DFT results

Task: estimate the PBEsol on r2SCAN geometries result for Ir_i in amorphous W39Si23N38 (relaxed from the largest voids, mean over sites) (remark: the same calculation in r2SCAN missed its lab check; a learned potential made the glass; the glass settled further at some sites; single hops understate the barrier to diffusion).
Answer: migration barrier of the lowest-energy single hop, relative to its starting site 1.66 eV and saddle-point solution energy of the lowest-barrier hop vs. bulk Ir 1.85 eV

Q: What does PBEsol on r2SCAN geometries give for Mo_i in amorphous W64B20N16 (relaxed from the largest voids, mean over sites) (remark: the same calculation in r2SCAN missed its lab check; a learned potential made the glass; single hops understate the barrier to diffusion)?
A: The migration barrier of the lowest-energy single hop, relative to its starting site is 2.42 eV and the saddle-point solution energy of the lowest-barrier hop vs. bulk Mo is 2.83 eV.

Q: What does PBEsol on r2SCAN geometries give for an extra Mo atom in amorphous Ta50N32O18 (relaxed from the largest voids, mean over sites) (remark: the same calculation in r2SCAN missed its lab check; a learned potential made the glass; some hops end in hardly any well; a lower path may be missing; the glass settled further at some sites; single hops understate the barrier to diffusion)?
A: The migration barrier of the lowest-energy single hop, relative to its starting site is 1.44 eV and the saddle-point solution energy of the lowest-barrier hop vs. bulk Mo is 2.25 eV.

Task: estimate the r²SCAN result for B_i in amorphous Ta50Si20N30 (relaxed from the largest voids, mean over sites) (remark: this method missed its lab check; a learned potential made the glass; the glass settled further at some sites; some hops don't start from their lowest state; single hops understate the barrier to diffusion).
Answer: migration barrier of the lowest-energy single hop, relative to its starting site 0.95 eV and saddle-point solution energy of the lowest-barrier hop vs. bulk B 1.34 eV